With DFT (r2SCAN), we obtain for Sr2Au3Zn4Ga intermetallic in P-4m2 an unscreened Drude plasma frequency ħω_p of 5.05 eV, a minimum unscreened plasma energy over polarizations of 3.48 eV, a lowest plasmon energy of 10.80 eV, a Q_LSP (−ε′/ε″) at 633 nm of 0.86, a solar absorptance of an opaque sample of 27 % and a visible light transmittance of a 10 nm film of 25 %.

With DFT (r2SCAN), we obtain for SrRh3Cu2 intermetallic in P6/mmm an unscreened Drude plasma frequency ħω_p of 3.71 eV, a minimum unscreened plasma energy over polarizations of 2.73 eV, a lowest plasmon energy of 9.19 eV, a Q_LSP (−ε′/ε″) at 633 nm of 0.57, a solar absorptance of an opaque sample of 31 % and a visible light transmittance of a 10 nm film of 21 %.

Calculations on Sr2InBi4 in P-4m2 with r2SCAN+rVV10 yield an unscreened Drude plasma frequency ħω_p of 3.93 eV, a minimum unscreened plasma energy over polarizations of 0.89 eV, a lowest plasmon energy of 1.91 eV, a spectral width of the transmission window above the plasmon of 0.00 eV, a solar absorptance of an opaque sample of 46 % and a visible light transmittance of a 10 nm film of 41 %.

With r2SCAN+rVV10, we obtain for the niobium rhodium telluride NbRhTe5 in Cmcm an unscreened Drude plasma frequency ħω_p of 3.03 eV, a minimum unscreened plasma energy over polarizations of 1.94 eV, a lowest plasmon energy of 18.35 eV, a solar absorptance of an opaque sample of 53 %, a visible light transmittance of a 10 nm film of 33 % and a width of the hyperbolic region of 0.00 eV.

Calculations on AlZr3N2 in P63/mmc with DFT (r2SCAN) yield an unscreened Drude plasma frequency ħω_p of 2.73 eV, a minimum unscreened plasma energy over polarizations of 2.56 eV, a lowest plasmon energy of 15.08 eV, a Q_LSP (−ε′/ε″) at 633 nm of 0.21, a solar absorptance of an opaque sample of 42 % and a visible light transmittance of a 10 nm film of 23 %.

Calculations on Y8GeSe3S4 in R-3m with DFT (r2SCAN) yield an unscreened Drude plasma frequency ħω_p of 3.79 eV, a minimum unscreened plasma energy over polarizations of 3.48 eV, a lowest plasmon energy of 17.27 eV, a Q_LSP (−ε′/ε″) at 633 nm of 0.37, a solar absorptance of an opaque sample of 45 % and a visible light transmittance of a 10 nm film of 64 %.

With DFT (r2SCAN), we obtain for ScNi4Ga intermetallic in F-43m an unscreened Drude plasma frequency ħω_p of 3.59 eV, a lowest plasmon energy of 14.27 eV, a Q_LSP (−ε′/ε″) at 633 nm of 0.36, a solar absorptance of an opaque sample of 38 %, a visible light transmittance of a 10 nm film of 29 % and an absorptive part ε2 of the interband dielectric function averaged from 800 to 2500 nm of 54.

With r2SCAN+U, we obtain for the barium praseodymium manganese oxide BaPrMn2O6 in P4/mmm an unscreened Drude plasma frequency ħω_p of 3.53 eV, a lowest plasmon energy of 20.29 eV, a solar absorptance of an opaque sample of 69 %, a visible light transmittance of a 10 nm film of 78 %, a width of the hyperbolic region of 0.00 eV and an absorptive part ε2 of the interband dielectric function averaged from 800 to 2500 nm of 2.9.

Calculations on SrLaNi4Si2 in P-6m2 with DFT (r2SCAN) yield an unscreened Drude plasma frequency ħω_p of 5.15 eV, a minimum unscreened plasma energy over polarizations of 2.05 eV, a lowest plasmon energy of 12.69 eV, a Q_LSP (−ε′/ε″) at 633 nm of 0.14, a solar absorptance of an opaque sample of 42 % and a visible light transmittance of a 10 nm film of 36 %.

Calculations on Ti2VMo3 intermetallic in Cmmm with DFT (r2SCAN) yield an unscreened Drude plasma frequency ħω_p of 6.09 eV, a minimum unscreened plasma energy over polarizations of 5.63 eV, a lowest plasmon energy of 10.98 eV, a Q_LSP (−ε′/ε″) at 633 nm of 0.03, a solar absorptance of an opaque sample of 32 % and a visible light transmittance of a 10 nm film of 18 %.

Calculations on InSn5 intermetallic in Cmmm with DFT (r2SCAN) yield an unscreened Drude plasma frequency ħω_p of 9.63 eV, a minimum unscreened plasma energy over polarizations of 9.52 eV, a lowest plasmon energy of 12.93 eV, a Q_LSP (−ε′/ε″) at 633 nm of 1.3, a solar absorptance of an opaque sample of 12 % and a visible light transmittance of a 10 nm film of 10 %.

Calculations on the lanthanum hafnium copper phosphide LaHf2CuP4 in Cmcm with DFT (r2SCAN) yield an unscreened Drude plasma frequency ħω_p of 1.79 eV, a minimum unscreened plasma energy over polarizations of 1.68 eV, a lowest plasmon energy of 17.23 eV, a solar absorptance of an opaque sample of 55 %, a visible light transmittance of a 10 nm film of 21 % and a width of the hyperbolic region of 0.00 eV.

With DFT (r2SCAN), we obtain for the hafnium sulfide Hf2S in P63/mmc an unscreened Drude plasma frequency ħω_p of 2.99 eV, a lowest plasmon energy of 19.73 eV, a solar absorptance of an opaque sample of 53 %, a visible light transmittance of a 10 nm film of 25 %, a width of the hyperbolic region of 0.00 eV and an absorptive part ε2 of the interband dielectric function averaged from 800 to 2500 nm of 14.

With DFT (r2SCAN), we obtain for Hf2AuZn6 intermetallic in P-3m1 an unscreened Drude plasma frequency ħω_p of 4.44 eV, a minimum unscreened plasma energy over polarizations of 4.36 eV, a lowest plasmon energy of 14.06 eV, a Q_LSP (−ε′/ε″) at 633 nm of 0.20, a solar absorptance of an opaque sample of 37 % and a visible light transmittance of a 10 nm film of 28 %.

Calculations on the barium gold nitride Ba4AuN in Cmcm with DFT (r2SCAN) yield an unscreened Drude plasma frequency ħω_p of 1.71 eV, a minimum unscreened plasma energy over polarizations of 1.55 eV, a lowest plasmon energy of 6.11 eV, a solar absorptance of an opaque sample of 60 %, a visible light transmittance of a 10 nm film of 56 % and a width of the hyperbolic region of 0.00 eV.

With r2SCAN+rVV10, we obtain for BaCu2AlSe4 in I222 an unscreened Drude plasma frequency ħω_p of 1.71 eV, a minimum unscreened plasma energy over polarizations of 1.51 eV, a lowest plasmon energy of 14.00 eV, a solar absorptance of an opaque sample of 78 %, a visible light transmittance of a 10 nm film of 84 % and a width of the hyperbolic region of 0.03 eV.